Relaxed structures from a DFT study of hexafluorobutadiene adsorbed on W(110), with half a layer of O in threefold hollows (2×1)

They can include metastable forms and reference structures, such as a clean host or a free molecule. Learned potentials proposed many of the starting structures, and made any amorphous part.

A slab (C4F6O8W64), relaxed in r2SCAN+rVV10 with the first 32 atoms held:
82
Lattice="10.9511 0 0 -3.6504 10.3248 0 0 0 29" pbc="T T F"
W 0.913 1.291 5
W 3.65 1.291 5
W 6.388 1.291 5
W 9.126 1.291 5
W 0 3.872 5
W 2.738 3.872 5
W 5.476 3.872 5
W 8.213 3.872 5
W -0.913 6.453 5
W 1.825 6.453 5
W 4.563 6.453 5
W 7.301 6.453 5
W -1.825 9.034 5
W 0.913 9.034 5
W 3.65 9.034 5
W 6.388 9.034 5
W 0 0 7.235
W 2.738 0 7.235
W 5.476 0 7.235
W 8.213 0 7.235
W -0.913 2.581 7.235
W 1.825 2.581 7.235
W 4.563 2.581 7.235
W 7.301 2.581 7.235
W -1.825 5.162 7.235
W 0.913 5.162 7.235
W 3.65 5.162 7.235
W 6.388 5.162 7.235
W -2.738 7.744 7.235
W 0 7.744 7.235
W 2.738 7.744 7.235
W 5.476 7.744 7.235
W 3.628 1.272 9.434
W 6.372 9.057 9.448
W 0.903 1.296 9.49
W 6.366 1.302 9.505
W 9.091 1.312 9.467
W -0.002 3.88 9.493
W 2.734 3.884 9.454
W 5.479 3.889 9.503
W 8.187 3.887 9.464
W -0.914 6.46 9.499
W 1.828 6.453 9.474
W 4.562 6.464 9.502
W 7.287 6.476 9.457
W -1.832 9.037 9.495
W 0.898 9.035 9.461
W 3.639 9.046 9.5
W 4.414 2.611 11.611
W 9.046 5.262 11.648
W 5.391 0.077 11.678
W 10.84 0.076 11.65
W 1.819 2.527 11.69
W 9.911 2.681 11.652
W 0.94 5.124 11.708
W 6.405 5.149 11.704
W 3.593 5.171 11.732
W 0.038 7.712 11.719
W 5.507 7.74 11.697
W 2.645 7.81 11.663
W 8.132 7.844 11.656
W -0.899 10.276 11.71
W 4.568 10.323 11.713
W 7.314 2.607 11.791
O 1.32 0.878 12.836
O 0.43 3.461 12.842
O -0.471 6.054 12.848
O 5.059 6.164 12.841
O 4.082 8.664 12.832
O 6.807 0.904 12.876
O -1.393 8.638 12.857
O 6.68 3.802 13.416
C 4.35 3.117 13.812
F 3.595 4.386 13.908
C 5.75 3.473 14.378
F 3.92 0.87 14.492
C 3.574 2.172 14.645
F 6.218 2.404 15.062
F 5.681 4.495 15.255
C 2.521 2.391 15.439
F 2.04 3.562 15.766
F 1.832 1.413 15.973

A slab (C4F6O8W64), relaxed in r2SCAN+rVV10 with the first 32 atoms held:
82
Lattice="10.9511 0 0 -3.6504 10.3248 0 0 0 29" pbc="T T F"
W 0.913 1.291 5
W 3.65 1.291 5
W 6.388 1.291 5
W 9.126 1.291 5
W 0 3.872 5
W 2.738 3.872 5
W 5.476 3.872 5
W 8.213 3.872 5
W -0.913 6.453 5
W 1.825 6.453 5
W 4.563 6.453 5
W 7.301 6.453 5
W -1.825 9.034 5
W 0.913 9.034 5
W 3.65 9.034 5
W 6.388 9.034 5
W 0 0 7.235
W 2.738 0 7.235
W 5.476 0 7.235
W 8.213 0 7.235
W -0.913 2.581 7.235
W 1.825 2.581 7.235
W 4.563 2.581 7.235
W 7.301 2.581 7.235
W -1.825 5.162 7.235
W 0.913 5.162 7.235
W 3.65 5.162 7.235
W 6.388 5.162 7.235
W -2.738 7.744 7.235
W 0 7.744 7.235
W 2.738 7.744 7.235
W 5.476 7.744 7.235
W 8.201 3.895 9.443
W 7.277 6.459 9.44
W 6.366 9.038 9.445
W 0.916 1.286 9.496
W 3.647 1.294 9.488
W 6.392 1.32 9.48
W 9.114 1.301 9.452
W -0.003 3.879 9.493
W 2.73 3.874 9.464
W 5.468 3.882 9.499
W -0.919 6.457 9.49
W 1.805 6.463 9.467
W 4.546 6.462 9.501
W -1.838 9.03 9.481
W 0.88 9.049 9.486
W 3.625 9.057 9.512
W 10.866 0.072 11.646
W 9.939 2.672 11.639
W 9.039 5.242 11.643
W 8.12 7.834 11.627
W 7.322 2.548 11.677
W 1.835 2.557 11.717
W 4.46 2.627 11.714
W 0.936 5.14 11.713
W 6.415 5.133 11.699
W 3.566 5.215 11.668
W 5.508 7.708 11.707
W 2.672 7.798 11.663
W 4.598 10.296 11.71
W 5.407 0.008 11.754
W 0.006 7.726 11.758
W -0.87 10.313 11.832
O 0.421 3.495 12.837
O 5.948 3.521 12.839
O 4.988 6.058 12.845
O 1.258 0.942 12.855
O 6.939 0.973 12.868
O -0.498 6.035 12.851
O -1.488 8.565 12.883
O 4.103 8.63 12.853
C 1.348 9.687 13.826
C 3.769 0.243 13.899
F 4.345 1.613 13.93
F 0.925 8.299 13.935
F 2.189 9.832 14.863
C 2.931 0.146 15.109
F 2.073 2.328 15.155
C 2.174 1.11 15.637
F -0.727 9.281 15.727
F 1.468 0.957 16.73

A slab (C4F6O8W64), relaxed in r2SCAN+rVV10 with the first 32 atoms held:
82
Lattice="10.9511 0 0 -3.6504 10.3248 0 0 0 29" pbc="T T F"
W 0.913 1.291 5
W 3.65 1.291 5
W 6.388 1.291 5
W 9.126 1.291 5
W 0 3.872 5
W 2.738 3.872 5
W 5.476 3.872 5
W 8.213 3.872 5
W -0.913 6.453 5
W 1.825 6.453 5
W 4.563 6.453 5
W 7.301 6.453 5
W -1.825 9.034 5
W 0.913 9.034 5
W 3.65 9.034 5
W 6.388 9.034 5
W 0 0 7.235
W 2.738 0 7.235
W 5.476 0 7.235
W 8.213 0 7.235
W -0.913 2.581 7.235
W 1.825 2.581 7.235
W 4.563 2.581 7.235
W 7.301 2.581 7.235
W -1.825 5.162 7.235
W 0.913 5.162 7.235
W 3.65 5.162 7.235
W 6.388 5.162 7.235
W -2.738 7.744 7.235
W 0 7.744 7.235
W 2.738 7.744 7.235
W 5.476 7.744 7.235
W 3.636 1.295 9.434
W 2.725 3.889 9.441
W 1.808 6.47 9.442
W 0.889 9.03 9.431
W 0.891 1.305 9.515
W 6.39 1.298 9.492
W 9.113 1.296 9.494
W 0.004 3.885 9.497
W 5.477 3.878 9.491
W 8.217 3.867 9.492
W -0.926 6.459 9.499
W 4.555 6.464 9.496
W 7.282 6.463 9.462
W -1.851 9.043 9.501
W 3.643 9.041 9.492
W 6.366 9.051 9.483
W 5.349 0.051 11.616
W 4.463 2.667 11.626
W 3.566 5.249 11.644
W 2.629 7.814 11.638
W 1.87 2.583 11.68
W 0.932 5.142 11.69
W 6.411 5.146 11.715
W 9.038 5.259 11.667
W 0.008 7.716 11.708
W 5.495 7.73 11.723
W 8.114 7.841 11.672
W -0.881 10.292 11.679
W 4.541 10.303 11.748
W 10.871 0.147 11.761
W 7.293 2.566 11.763
W 9.941 2.63 11.836
O 1.495 0.942 12.848
O 6.678 0.863 12.817
O 5.844 3.506 12.837
O 4.983 6.077 12.843
O 4.026 8.605 12.843
O 0.601 3.549 12.886
O -0.483 6.073 12.852
O -1.415 8.656 12.857
C 9.896 1.231 13.909
C 9.319 2.645 13.897
F 8.831 0.298 14.029
F 7.948 2.614 14.185
F -1.12 3.478 14.819
C -0.055 0.871 14.926
F 6.734 8.907 15.186
F 0.803 1.826 15.292
C -3.521 9.984 15.467
F -2.592 9.749 16.359

A slab (C4F6O8W64), relaxed in r2SCAN+rVV10 with the first 32 atoms held:
82
Lattice="10.9511 0 0 -3.6504 10.3248 0 0 0 29" pbc="T T F"
W 0.913 1.291 5
W 3.65 1.291 5
W 6.388 1.291 5
W 9.126 1.291 5
W 0 3.872 5
W 2.738 3.872 5
W 5.476 3.872 5
W 8.213 3.872 5
W -0.913 6.453 5
W 1.825 6.453 5
W 4.563 6.453 5
W 7.301 6.453 5
W -1.825 9.034 5
W 0.913 9.034 5
W 3.65 9.034 5
W 6.388 9.034 5
W 0 0 7.235
W 2.738 0 7.235
W 5.476 0 7.235
W 8.213 0 7.235
W -0.913 2.581 7.235
W 1.825 2.581 7.235
W 4.563 2.581 7.235
W 7.301 2.581 7.235
W -1.825 5.162 7.235
W 0.913 5.162 7.235
W 3.65 5.162 7.235
W 6.388 5.162 7.235
W -2.738 7.744 7.235
W 0 7.744 7.235
W 2.738 7.744 7.235
W 5.476 7.744 7.235
W 0.904 1.3 9.499
W 3.632 1.301 9.462
W 6.378 1.3 9.5
W 9.107 1.302 9.459
W -0.009 3.882 9.498
W 2.72 3.883 9.462
W 5.465 3.881 9.5
W 8.194 3.883 9.459
W -0.921 6.463 9.499
W 1.808 6.464 9.462
W 4.553 6.463 9.5
W 7.283 6.464 9.46
W -1.834 9.044 9.5
W 0.895 9.045 9.463
W 3.641 9.044 9.499
W 6.371 9.046 9.46
W 5.377 0.083 11.666
W 10.853 0.085 11.662
W 1.84 2.556 11.718
W 7.314 2.557 11.717
W 4.464 2.664 11.666
W 9.936 2.663 11.658
W 0.929 5.138 11.717
W 6.404 5.138 11.716
W 3.553 5.245 11.666
W 9.025 5.244 11.659
W 0.015 7.719 11.72
W 5.494 7.721 11.713
W 2.637 7.824 11.666
W 8.115 7.827 11.662
W -0.897 10.3 11.719
W 4.579 10.304 11.712
O 1.334 0.909 12.858
O 6.811 0.909 12.857
O 0.411 3.486 12.852
O 5.895 3.491 12.858
O -0.497 6.065 12.851
O 4.99 6.079 12.852
O -1.406 8.651 12.857
O 4.083 8.659 12.851
F 3.308 5.154 15.11
F 0.604 7.467 15.11
C 2.043 5.592 15.236
C 1.867 7.022 15.21
C 2.835 7.946 15.317
F 2.582 9.23 15.29
F 1.378 3.382 15.448
C 1.096 4.659 15.409
F 4.1 7.684 15.501
F -0.176 4.899 15.582

A slab (C4F6O8W64), relaxed in rev-vdW-DF2 with the first 32 atoms held:
82
Lattice="10.9873 0 0 -3.6624 10.3589 0 0 0 29.0957" pbc="T T F"
W 0.916 1.295 5.017
W 3.662 1.295 5.017
W 6.409 1.295 5.017
W 9.156 1.295 5.017
W 0 3.885 5.017
W 2.747 3.885 5.017
W 5.494 3.885 5.017
W 8.24 3.885 5.017
W -0.916 6.474 5.017
W 1.831 6.474 5.017
W 4.578 6.474 5.017
W 7.325 6.474 5.017
W -1.831 9.064 5.017
W 0.916 9.064 5.017
W 3.662 9.064 5.017
W 6.409 9.064 5.017
W 0 0 7.259
W 2.747 0 7.259
W 5.494 0 7.259
W 8.24 0 7.259
W -0.916 2.59 7.259
W 1.831 2.59 7.259
W 4.578 2.59 7.259
W 7.325 2.59 7.259
W -1.831 5.179 7.259
W 0.916 5.179 7.259
W 3.662 5.179 7.259
W 6.409 5.179 7.259
W -2.747 7.77 7.259
W 0 7.77 7.259
W 2.747 7.77 7.259
W 5.494 7.77 7.259
W 0.919 1.29 9.526
W 3.659 1.298 9.519
W 6.413 1.324 9.507
W 9.143 1.307 9.48
W -0.004 3.892 9.522
W 2.738 3.887 9.493
W 5.483 3.894 9.53
W 8.227 3.91 9.471
W -0.922 6.481 9.521
W 1.809 6.486 9.494
W 4.559 6.484 9.531
W 7.3 6.481 9.47
W -1.845 9.062 9.513
W 0.881 9.08 9.514
W 3.636 9.088 9.54
W 6.386 9.069 9.474
W 10.896 0.079 11.682
W 1.835 2.569 11.748
W 7.34 2.562 11.707
W 9.968 2.689 11.675
W 0.932 5.163 11.744
W 3.572 5.24 11.705
W 6.43 5.154 11.733
W 9.063 5.265 11.681
W 5.519 7.738 11.739
W 2.675 7.827 11.696
W 8.139 7.863 11.664
W 4.607 10.334 11.74
W 5.423 0.015 11.794
W 4.471 2.639 11.751
W 0 7.759 11.792
W -0.879 10.355 11.879
O 1.256 0.951 12.902
O 6.965 0.984 12.909
O 0.425 3.513 12.88
O 5.965 3.534 12.882
O -0.501 6.064 12.893
O 5.006 6.081 12.89
O -1.498 8.599 12.927
O 4.118 8.664 12.896
C 1.327 9.767 13.884
C 3.738 0.259 13.973
F 4.275 1.649 14.016
F 0.943 8.355 13.996
F 2.18 9.932 14.925
C 2.892 0.13 15.18
F 2.005 2.318 15.301
C 2.121 1.077 15.743
F -0.773 9.275 15.774
F 1.413 0.874 16.839

A slab (C4F6O8W64), relaxed in vdW-DF2 with the first 32 atoms held:
82
Lattice="11.2424 0 0 -3.7475 10.5994 0 0 0 29.7714" pbc="T T F"
W 0.937 1.325 5.133
W 3.747 1.325 5.133
W 6.558 1.325 5.133
W 9.369 1.325 5.133
W 0 3.975 5.133
W 2.811 3.975 5.133
W 5.622 3.975 5.133
W 8.431 3.975 5.133
W -0.937 6.625 5.133
W 1.873 6.625 5.133
W 4.684 6.625 5.133
W 7.495 6.625 5.133
W -1.874 9.274 5.133
W 0.937 9.274 5.133
W 3.747 9.274 5.133
W 6.558 9.274 5.133
W 0 0 7.428
W 2.811 0 7.428
W 5.622 0 7.428
W 8.431 0 7.428
W -0.937 2.65 7.428
W 1.873 2.65 7.428
W 4.684 2.65 7.428
W 7.495 2.65 7.428
W -1.874 5.299 7.428
W 0.937 5.299 7.428
W 3.747 5.299 7.428
W 6.558 5.299 7.428
W -2.811 7.95 7.428
W 0 7.95 7.428
W 2.811 7.95 7.428
W 5.622 7.95 7.428
W 0.946 1.318 9.749
W 3.748 1.324 9.75
W 9.357 1.337 9.699
W 6.567 1.355 9.733
W -0.002 3.983 9.745
W 2.802 3.976 9.715
W 8.418 4.002 9.69
W -0.941 6.631 9.746
W 1.851 6.635 9.716
W 7.469 6.631 9.69
W -1.888 9.272 9.735
W 0.899 9.293 9.742
W 6.532 9.277 9.692
W 5.613 3.985 9.755
W 4.668 6.632 9.755
W 3.721 9.3 9.763
W 10.189 2.757 11.942
W 8.318 8.047 11.936
W 11.141 0.074 11.95
W 1.893 2.621 12.023
W 7.532 2.614 11.983
W 4.563 2.701 12.028
W 0.974 5.275 12.023
W 6.599 5.264 12.01
W 3.647 5.354 11.98
W 9.265 5.383 11.953
W 5.662 7.907 12.015
W 2.724 8.008 11.964
W 4.738 10.565 12.014
W 5.548 0.005 12.092
W 0.017 7.931 12.069
W -0.875 10.593 12.18
O 1.271 0.962 13.174
O 7.146 1 13.187
O 0.44 3.585 13.156
O 6.115 3.606 13.159
O -0.512 6.194 13.168
O 5.121 6.21 13.167
O -1.537 8.783 13.204
O 4.213 8.857 13.168
C 1.314 10.078 14.239
C 3.774 0.274 14.345
F 4.298 1.731 14.35
F 0.96 8.615 14.357
F 2.177 10.259 15.296
C 2.949 0.163 15.572
F 1.944 2.318 15.634
C 2.134 1.081 16.114
F -0.733 9.551 16.217
F 1.439 0.877 17.239
